| formula | space group | method | remark | mixing energy relative to VIr and VCo in the P4/mmm structure [meV per atom] |
|---|---|---|---|---|
| V3CoIr2 | C2/m | r²SCAN | doubtful: the cell and its end members may not have kept one structure | -5.709 |